{"compound": "the reaction RuCp2(g) + 10 HCOOH(g) → Ru(s) + 20 CO(g) + 15 H2(g)", "method": "rev-vdW-DF2", "remark": "this method missed its lab check, putting depositions too far uphill", "Gibbs free energy change at 300 °C for gaseous reactants and products each at 1 bar [eV]": 0.01}